Te on Se's site in free-standing monolayer 2H-WSe2 by rev-vdW-DF2 -> q at EF = E_VBM + Eg/2 0.00 e
vacancy on an inner site of N in free-standing monolayer MoSi2N4 by r2SCAN+rVV10 -> q at EF = E_VBM + Eg/2 0.00 e
NH at the Se site of a free-standing CdI2-type (1T) PtSe2 monolayer by HSE06 -> q at EF = E_VBM + Eg/2 0.00 e, only thermodynamically stable charge state 0.00 e
H_Se in free-standing monolayer InSe by rev-vdW-DF2 -> q at EF = E_VBM + Eg/2 1 e
Br on S's site in free-standing monolayer GaS by r2SCAN+rVV10 -> q at EF = E_VBM + Eg/2 1 e
freestanding 1T-HfS2 monolayer with one Cu adatom by dielectric-dependent range-separated hybrid r2SCAN -> q at EF = E_VBM + Eg/2 1 e, largest stable q (signed) 1 e, most negative stable charge state 0.00 e
in-plane N_Se + V_Se pair in a suspended 2H-MoSe2 monolayer by dielectric-dependent range-separated hybrid r2SCAN -> q at EF = E_VBM + Eg/2 -1 e, largest stable q (signed) 1 e, most negative stable charge state -1 e
interstitial N inside the layer in free-standing monolayer 2H-MoS2 by HSE06 -> q at EF = E_VBM + Eg/2 0.00 e, largest stable q (signed) 1 e, most negative stable charge state -1 e